{"formula": "polar orthorhombic (Pca21) Hf0.5Zr0.5O2 with Dy on 18.8% of the cation sites and compensating vacancies on 4.69% of the O sites", "case": "stress-free, one quasi-random Hf13Zr13Dy6O61 cell", "xc": "r2SCAN", "remark": "not checked against measurements; the polar phase is strongly distorted; a more distorted form of the stress-free polar phase is lower", "one third of the trace of the optical dielectric tensor": 4.66}
{"formula": "monoclinic (P21/c) ZrO2 with Si on 6.25% of the cation sites", "case": "stress-free, one quasi-random Zr30Si2O64 cell", "xc": "PBEsol", "remark": "not checked against measurements", "one third of the trace of the optical dielectric tensor": 5.17}
{"formula": "monoclinic (P21/c) ZrO2 with Gd on 12.5% of the cation sites, Si on 6.25% of the cation sites and compensating vacancies on 3.12% of the O sites", "case": "stress-free, one quasi-random Zr26Gd4Si2O62 cell", "xc": "r2SCAN", "remark": "not checked against measurements", "one third of the trace of the optical dielectric tensor": 4.58}
{"formula": "polar orthorhombic (Pca21) HfO2 with Ce on 12.5% of the cation sites", "case": "stress-free, one quasi-random Hf28Ce4O64 cell", "xc": "PBEsol", "remark": "not checked against measurements", "one third of the trace of the optical dielectric tensor": 5.50}
{"formula": "P21/c-phase Hf0.5Zr0.5O2 with 12.5% of cation sites Gd, 6.25% of cation sites Ce and 3.12% of O sites vacant to compensate charge", "case": "stress-free, one quasi-random Hf13Zr13Gd4Ce2O62 cell", "xc": "PBEsol", "remark": "not checked against measurements", "one third of the trace of the optical dielectric tensor": 5.14}
{"formula": "tetragonal polymorph of ZrO2 (P42/nmc) with 12.5% of its cations replaced by La, one cation plane normal to the polar phase's b axis being filled before the adjacent one is started, and 3.12% of its O sites left vacant to balance the charge", "case": "stress-free, Zr28La4O62 cell", "xc": "PBEsol", "remark": "not checked against measurements; the tetragonal cell is distorted, and is tetragonal only on average", "one third of the trace of the optical dielectric tensor": 5.44}
{"formula": "tetragonal (P42/nmc) HfO2:Sc with Sc at a cation-site fraction of 6.25% and compensating V_O at an O-site fraction of 1.56%", "case": "stress-free, one quasi-random Hf30Sc2O63 cell", "xc": "r²SCAN+rVV10", "remark": "not checked against measurements", "one third of the trace of the optical dielectric tensor": 4.75}
{"formula": "polar orthorhombic (Pca21) ZrO2 with Gd on 3.12% of the cation sites and F on 1.56% of the anion sites", "case": "stress-free, one quasi-random Zr31GdO63F cell", "xc": "HSE06", "remark": "not checked against measurements", "one third of the trace of the optical dielectric tensor": 4.64}
{"formula": "tetragonal (P42/nmc) ZrO2:Sr with Sr at a cation-site fraction of 6.25% and compensating V_O at an O-site fraction of 3.12%", "case": "clamped to the polar phase's (001) plane at -2% biaxial strain, in its own lowest orientation, one quasi-random Zr30Sr2O62 cell", "xc": "LDA", "remark": "not checked against measurements", "one third of the trace of the optical dielectric tensor": 5.45}
{"formula": "P42/nmc-phase Hf0.5Zr0.5O2 with 1.56% O-site vacancies left uncompensated", "case": "clamped to the polar phase's (001) plane at -2% biaxial strain, in its own lowest orientation, one quasi-random Hf16Zr16O63 cell", "xc": "LDA", "remark": "not checked against measurements", "one third of the trace of the optical dielectric tensor": 5.66}
{"formula": "monoclinic (P21/c) ZrO2 with Ge on 6.25% of the cation sites, with the dopants filling adjacent cation planes in turn, normal to the polar phase's c axis", "case": "stress-free, Zr30Ge2O64 cell", "xc": "HSE06", "remark": "not checked against measurements", "one third of the trace of the optical dielectric tensor": 4.48}
{"formula": "P42/nmc tetragonal HfO2 containing 6.25% lanthanum and 6.25% tantalum on the metal sites", "case": "clamped to the polar phase's (001) plane at 0% biaxial strain, in its own lowest orientation, one quasi-random Hf28La2Ta2O64 cell", "xc": "r²SCAN+rVV10", "remark": "not checked against measurements; the tetragonal cell is distorted, and is tetragonal only on average", "one third of the trace of the optical dielectric tensor": 4.74}